* hydrogen interstitial near the heterointerface of an amorphous Al2O3 film on amorphous SiO2, site in a-SiO2 at 3.6 Å from interface no. 2, bound to 1 O in the +1 state and to 1 Si in the -1 state: HISS (remark: one site in one model; a metastable level in HSE06; a lower state of another sort isn't counted; the same calculation in HSE06 missed its lab check) (+1/0) charge transition level above the VBM of amorphous Al2O3 5.62 eV, (0/-1) charge transition level above the VBM of amorphous Al2O3 4.04 eV